DFT results

Q: What does HSE06 hybrid DFT give for H interstitial near the interface between Al$_{2}$O$_{3}$ and In-terminated InAs(001) (2.1 Å into the InAs from interface 2, the lower cation-terminated (001) face of InAs against Al2O3, bonded to 1 As at charge +1, bonded to 1 In at charge -1) (remark: one site in one model; includes a wider rearrangement of the stack; not converged with the cell's size; a charge may be bound only by the small cell; this method missed its lab check)?
A: The effective electron correlation energy, U_eff, of the defect in charge state 0 is -0.69 eV.

Q: What does TASK give for interstitial H near the interface of SiO2 on relaxed Si0.25Ge0.75(001) (2.8 Å from interface 2 in a-SiO$_{2}$, bonded to 1 Ge for q = +1 and to 1 H for q = -1) (remark: one site in one model; the defect moves or rebonds away from this site; its depth differs with its charge; the same calculation in HSE06 missed its lab check)?
A: The effective electron correlation energy, U_eff, of the defect in charge state 0 is 1.04 eV.

Q: What does r2SCAN meta-GGA give for C_i near SiO$_{2}$ on polar-face 4H-SiC (model 3) (position 0.6 Å inside a-SiO$_{2}$ from interface 2, SiO$_{2}$ on the (000-1) C face of 4H-SiC, charge state +2: 1 C + 1 O, charge state -2: 1 C + 1 H + 1 O + 1 Si) (remark: one site in one model; includes a wider rearrangement of the stack; the defect moves or rebonds away from this site; a charge may be bound only by the small cell; the same calculation in HSE06 missed its lab check)?
A: The effective electron correlation energy, U_eff, of the defect in charge state -1 is -0.56 eV.

Q: What does HISS give for a Ga vacancy near the interface of pseudomorphic Al0.25Ga0.75N on GaN(0001) (3.5 Å into the Al0.25Ga0.75N from interface 2, the N face, (000-1), of GaN against Al0.25Ga0.75N, at a site bonded to 4 N) (remark: one site in one model; the defect moves or rebonds away from this site; includes a wider rearrangement of the stack; the same calculation in HSE06 missed its lab check)?
A: The effective electron correlation energy, U_eff, of the defect in charge state +3 is 0.84 eV.